- Co$_{8}$Ga$_{3}$GeMn$_{4}$ [R$\bar{3}$m]: DFT-r2SCAN (remark: the magnetic order is undecided) magnetic moment per atom 1.1 μ_B/atom
- Ga$_{15}$SbSe$_{32}$Te$_{8}$ [I$\bar{4}$]: DFT-r2SCAN magnetic moment per atom 0.0 μ_B/atom
- Al$_{3}$Ni$_{2}$Y [P6/mmm]: DFT-r2SCAN magnetic moment per atom 0.0 μ_B/atom
- Ge$_{3}$Sc$_{4}$ [I$\bar{4}$3d]: DFT-r2SCAN magnetic moment per atom 0.0 μ_B/atom
- NS$_{3}$Tb$_{3}$ [Pnma]: r2SCAN+D4 (remark: 4f moments left out) magnetic moment per atom 0.0 μ_B/atom
- NP$_{3}$Sr$_{6}$ [R$\bar{3}$c]: DFT-r2SCAN magnetic moment per atom 0.0 μ_B/atom
- CuNi$_{2}$Y$_{6}$ [P$\bar{6}$2m]: r2SCAN+rVV10 magnetic moment per atom 0.0 μ_B/atom
- CuGa$_{2}$Te$_{4}$ [I$\bar{4}$]: r2SCAN+rVV10 magnetic moment per atom 0.0 μ_B/atom